First-principles data

formula; space group; system; method; remark; result; measured
tetragonal cerium iridium germanide (CeIrGe3); I4mm; (100) slab, slab thickness = 4.4 Å; DFT-PBEsol; -; surface energy 1.17 J/m²; -
cubic Mo-Al compound MoAl12; Im-3; point defect Co_Al, 4.17% Co doping; DFT-r2SCAN; -; density of states within about 0.4 eV of the Fermi level 0.452 states/eV per atom; -
tetragonal Ca-Y-Rh compound CaYRh2; P4/mmm; (110) slab, slab thickness = 4.8 Å; DFT-HSE06; -; density of states within about 0.2 eV of the Fermi level 0.359 states/eV per atom; -
trigonal ordered In0.75Al0.25As; P3m1; (11-20) slab, slab thickness = 8.4 Å; DFT-HSE06; -; surface energy 0.48 J/m²; -
triclinic silica; P1; point defect Nb_Si (site 2 of 4), 25% Nb doping; evGW@r2SCAN; doubtful; calculated widest gap near the Fermi level 5.151 eV; undoped SiO2 (amorphous, fused silica): band gap = 8.9 eV
tetragonal mercuric iodide; I41/amd; nanosheet, layer count 1; PBEsol+D3(BJ); -; ionization potential 6.39 eV; -
monoclinic Cu-Ag compound Cu2Ag3; C2/m; -; DFT-r2SCAN; doubtful: the k-mesh, or the interpolation on it, may be too coarse; density of states within about 0.4 eV of the Fermi level 0.271 states/eV per atom; -
monoclinic ordered GaP0.25As0.375Sb0.375; Pm; point defect Ge_Ga (site 1 of 8), 1 out of 16; DFT-r2SCAN; doubtful; substitution energy 1.39 eV; -
orthorhombic ruthenium iridium silicide (RuIr3Si2); Pmc21; -; r2SCAN+SOC; doubtful: it includes the strain energy of another functional's geometry; formation energy -0.48 eV per atom; -
NaN3; R-3m; P substituting for N (4-fold site), 1 in 39; DFT-HSE06; -; "calculated widest gap near the Fermi level 3.947 eV; calculated gap between filled and empty levels 3.947 eV"; -
tetragonal Pt-Pd compound Pt3Pd2; I4/mmm; (110) slab, slab thickness = 7.8 Å; DFT-r2SCAN; -; work function 5.40 eV; -
orthorhombic AuAsTe; Pca21; nanosheet, layer count 1; rVV10; -; electron affinity 4.32 eV; -
BaBr2; P31m; neutral Br vacancy (11-fold site), 27-atom cell, Br-rich; DFT-HSE06; doubtful: it includes the strain energy of another functional's geometry; formation energy 4.13 eV; -
monoclinic Sc4AsS2; P21/m; point defect Ge_As, 1 out of 4; DFT-r2SCAN; -; density of states within about 0.4 eV of the Fermi level 0.562 states/eV per atom; -
orthorhombic gallium fluoride; Cmcm; neutral point defect V_F (site 2 of 4), simulation box of 24 atoms; DFT-PBEsol; -; "net spin moment of the cell 0.958 μB; largest spin moment on one atom 0.076 μB"; -
Ru2Ni2Cu3; R3m; (11-20) surface, 6.4 Å film; AM05; doubtful: it includes the strain energy of another functional's geometry; surface energy 2.77 J/m²; -
K2CdCl4; C2/m; (100) surface, 5.7 Å film; DFT-HSE06; -; calculated smallest direct gap 5.080 eV; -
HfZr2Rh2NiAl3; Amm2; (010) surface, 12.1 Å film; vdW-DF3-opt1; -; work function 4.02 eV; -
hexagonal strontium nickel copper antimonide (Sr2NiCuSb2); P-6m2; point defect Fe_Ni, 1 out of 4; DFT-PBEsol; -; "spin polarisation near the Fermi level -13.58 %; net spin moment of the cell 2.54 μB; largest spin moment on one atom 2.552 μB"; -
Ta2Pt9Al; P4/mmm; neutral C interstitial, 24-atom cell; DFT-PBEsol; -; density of states within about 0.4 eV of the Fermi level 0.487 states/eV per atom; -
AuAsS4; P-1; -; HSE06+D3(BJ); -; formation energy -0.04 eV per atom; -
tetragonal Sc-Fe-Zn compound Sc5FeZn4; P4/mmm; -; DFT-PBEsol; -; "elastic constant C33 118.9 GPa; elastic constant C44 62.26 GPa; Poisson's ratio (Hill average) 0.283; longitudinal speed of sound in a polycrystal 5.406 km/s; transverse speed of sound in a polycrystal 2.972 km/s; elastic Debye temperature 381.7 K"; -
hexagonal lanthanum cobalt antimonide (La3Co3Sb); P63/m; -; N12; doubtful: it includes the strain energy of another functional's geometry; formation energy -0.38 eV per atom; -
monoclinic ordered Cd0.6Zn0.4Te; Cm; (010) slab, slab thickness = 6.7 Å; r2SCAN+rVV10; -; ionization potential 5.51 eV; -